Calculated properties

Ca₆Ge₂ON (Fm3̄m, no. 225) | r2SCAN | formation enthalpy: -1.3 eV per atom